r²SCAN predicts that Mg2Cu6As5 in I4/mmm has a density of states at the Fermi energy of 0.30 per eV per atom.
r²SCAN predicts that Ti2RhPt5 in Pbam has a product of resistivity and electron mean free path along the least favourable axis of 20.8 ×10⁻¹⁶ Ω m².
r²SCAN gives Au4SnSb in F-43m an average volume per atom of 20.9 Å3/atom.
r2SCAN+rVV10 gives BiIn2GaS6 in P21/m an electron effective mass of 0.51 m₀.